Computed values

- Nb3VB4 (niobium vanadium boride) (Pc, monoclinic): DFT-r2SCAN average bond length from V to its 7 closest atoms 2.377 Å, average bond length from Nb to its 7 closest atoms 2.403 Å